Simulation summary

With r²SCAN on HSE06 geometries, we obtain for a complex of a F-for-O substitution and a Si monovacancy (F_O–V_Si) in α-quartz silica (charge -2, spin 1/2, about C1 symmetry, nucleus: O with 2 Si at 1.61 to 1.81 Å, part of the defect, 3.88 Å from the atom with the most spin) (remark: HSE06, which gave the structure, may spread the hole too far; in a test radical the isotropic part was over 25% off the all-electron value) an isotropic ¹⁷O hyperfine coupling a of 0.10 MHz and an axial ¹⁷O hyperfine coupling b (A∥ = a + 2b) of -0.14 MHz. Calculations on the aqueous cleavage of the B-N bond of B(NH2)(OH)-NHB(NH2)2 (a cluster model of boron nitride) by HF with H3O⁺ (1 M pre-complexed etchant, +3 explicit H2O, associative route) with ωB97M-V/SMD//B3LYP-D4 (remark: this method missed its lab check; no saddle was found, so a constrained structure stands in for it) yield an electronic energy of the third transition state relative to the separated reactants (B-N breaks) of -86.3 kJ/mol.